Calculated properties

SrBiO3 (space group R3, no. 146), temperature: 900, doping: 19
functional: DFT-r2SCAN
Fermi surface complexity factor at an electron concentration of 10¹⁹ cm⁻³ and 900 K: 0.2
thermoelectric power factor (PF) anisotropy ratio, best/worst axis, with electron doping optimized for the best axis (T = 900 K): 1.1
N_v*K* for 10¹⁹ holes/cm³ at T = 900 K: 0.2
p-type power factor anisotropy at 900 K (best-axis peak over worst-axis value at the same doping): 2.3

Sr6CdZr(BO3)6 (space group R-3), temperature: 300, mass of: Cd, mass: 28.0
functional: Boltzmann equation in r2SCAN, with Cd's mass set to 28
average lattice thermal conductivity at 300 K (BTE, r2SCAN) with the atomic mass of one element changed: 1.42 W/(m·K)
maximum directional κ_L at 300 K from the r2SCAN phonon Boltzmann transport equation with one element's mass modified: 1.69 W/(m·K)
r2SCAN BTE phonon thermal conductivity κ_ph in the direction of poorest heat conduction at 300 K, with one element assigned a different mass: 1.29 W/(m·K)
ratio of κ_ph along the most conductive direction to that along the least conductive at 300 K with one element assigned a different mass (Boltzmann transport, r²SCAN meta-GGA): 1.31
r2SCAN BTE isotope-pure κ_ph at T = 300 K, averaged over directions, with one element assigned a different mass: 1.43 W/(m·K)
mean relative phonon linewidth at 300 K (BTE, r2SCAN, one element's mass changed): 3.86 %

Sc6AsS5 (space group C2/m, no. 12)
functional: DFT-r2SCAN
r2SCAN square-wire resistivity ρ (w = 8 nm, T = 300 K, any SOC correction included): 44.5 uOhm cm
r2SCAN Drude scattering time τ of electrons at 300 K, including any SOC correction: 5.7 fs
electrical resistivity due to phonon scattering at 77 K in the Ziman approximation, using r2SCAN with any correction for spin-orbit interaction: 4.30 uOhm cm
bare plasma frequency from the r2SCAN functional, after any correction for spin-orbit effects: 5.30 eV
phonon-limited temperature coefficient of resistivity α (300 K): 0.369 % per K
resistivity along the most resistive direction divided by that along the least resistive (r²SCAN, any spin-orbit correction included): 1.06

V6Mo5Fe (space group Immm)
functional: DFT-r2SCAN
rigidity modulus: 82 GPa
modulus of elasticity in tension: 218 GPa

c-BN
functional: DFT-r2SCAN
r2SCAN electron-phonon coupling constant λ at a doping of 0.05 holes per atom: 0.412
r2SCAN logarithmically averaged phonon energy ħω_log at a doping of 0.05 holes per atom: 99.6 meV
T_c (anisotropic, r2SCAN, 0.05 holes/atom): 5.2 K
SC transition temperature (r2SCAN, hole-doped, 0.05 h⁺/atom): 5.3 K

PX-phase PbTiO3
functional: G0W0@r2SCAN, with spin-orbit coupling where it matters, averaged at 300 K, over all directions
direction-averaged hole mass from G0W0: 1.40 mₑ

Pr3AsSe2 (space group Immm)
functional: Meep, on r2SCAN
image contrast of the mask's dense lines: 96.1 %
best focus (BF) difference between two pitches on the photomask: 5.8 nm

Y4Ir3Ge (space group Pmm2, no. 25)
functional: r2SCAN, quasi-harmonic to first order
α_V/3 at 300 K (r2SCAN): 10.7 10⁻⁶/K
r²SCAN mean coefficient of linear thermal expansion (CLTE) between 300 and 1000 K: 11.2 10⁻⁶/K
r2SCAN Grüneisen parameter γ at 300 K: 1.75
α_V B_T (300 K, r²SCAN): 3.25 MPa/K

LuPtP (space group P-6m2, no. 187)
functional: DFT-r2SCAN
formation energy: -1.42 eV/atom

Zr10In3Sb3 (space group P-62m, no. 189), (10-10) surface
functional: DFT-r2SCAN
work function Φ: 4.19 eV

TiTeS (space group P21/m, no. 11)
functional: r2SCAN+D4
cell volume per atom: 24.7 Å^3/atom

Rh2ZrSi (space group Cmcm, no. 63)
functional: DFT-r2SCAN
density ρ: 8.80 g/cc
E_compound − E_competing phases: 22 meV/atom
cohesive energy E_c: 6.34 eV/atom
total density of states (TDOS) at E_F: 0.52 per eV per atom

MgSO3 (space group R-3, no. 148), temperature: 300, mass of: S, mass: 79.0
functional: Boltzmann equation in r2SCAN, with S's mass set to 79
relative coherence contribution to the lattice thermal conductivity at 300 K (BTE, r2SCAN, one element's mass changed): 12.52 %
four-phonon contribution to the total scattering rate of heat-carrying phonons at 300 K with one element's mass modified (BTE, r2SCAN): 4.3 %
mean free path Λ_50 at which the normalized cumulative κ_lat reaches 0.5 (r²SCAN BTE, one element's mass modified, T = 300 K): 33.7 nm
r2SCAN phonon thermal conductivity in the a direction at 300 K from Boltzmann transport theory with one element's mass artificially altered: 3.78 W/(m·K)
b-axis lattice thermal conductivity at 300 K (BTE, r2SCAN) with the atomic mass of one element changed: 3.78 W/(m·K)
c-axis lattice thermal conductivity at 300 K from the Boltzmann transport equation in r2SCAN with the atomic mass of one element altered: 4.75 W/(m·K)

CdZn3O4 (space group P-43m, no. 215)
functional: DFT-HSE06
HSE06 lattice thermal conductivity in the a direction at 300 K from the phonon BTE: 22.18 W/(m·K)
lattice thermal conductivity along the b axis at 300 K from the Boltzmann transport equation with HSE06: 22.18 W/(m·K)
component of the lattice thermal conductivity tensor along c at 300 K (DFT-HSE06, BTE): 22.18 W/(m·K)
HSE06 BTE mean free path Λ_50 at 50% thermal conductivity accumulation at 300 K: 123.6 nm
direction-averaged LTC in the isotopically pure limit at 300 K (phonon BTE at the HSE06 level): 23.77 W/(m·K)
τ_4ph⁻¹/τ_tot⁻¹ for heat-carrying phonons at T = 300 K (HSE06, Boltzmann equation): 10.8 %

Sr3ScRhO6 (space group R-3c)
functional: DFT-HSE06
theoretical smallest valence-to-conduction band separation at the same k-point: 4.28 eV

Ca2AgO3 (space group C2/m, no. 12)
functional: DFT-r2SCAN
formation energy: -2.19 eV/atom

wurtz-stannite Cu2MgSiSe4
functional: r2SCANh
theoretical smallest valence-to-conduction band separation at the same k-point: 2.06 eV
density ρ: 4.68 g/cc
E_compound − E_competing phases: -8 meV/atom
experiment: density 4.676 g/cm³ (orthorhombic, single crystal, calculated from X-ray cell)

SrTeO4 (space group Pbcn, no. 60)
functional: r2SCAN+rVV10
density ρ: 5.07 g/cc
E_compound − E_competing phases: -90 meV/atom
cohesive energy E_c: 4.66 eV/atom

TlAgPbAs2S5 (space group P-1)
functional: r2SCANh
static relative permittivity: 23.9

ScAlCO (space group R-3m, no. 166)
functional: DFT-r2SCAN
theoretical E_gap: 0.62 eV

Sr2Ti3O8 (space group Cmm2)
functional: DFT-HSE06
theoretical smallest valence-to-conduction band separation at the same k-point: 3.74 eV
theoretical band gap including spin-orbit coupling: 3.31 eV
density ρ: 4.83 g/cc
E_compound − E_competing phases: 39 meV/atom

Cu5S4 (space group I-42m, no. 121)
functional: DFT-r2SCAN
bulk modulus B_0: 90 GPa

Ag3Ga (space group P-6m2, no. 187)
functional: linear response in r2SCAN
electron-phonon coupling parameter λ_el-ph: 0.35

Li2Cu5Zn5 (space group C2/m, no. 12)
functional: DFT-r2SCAN
rigidity modulus: 29 GPa
modulus of elasticity in tension: 79 GPa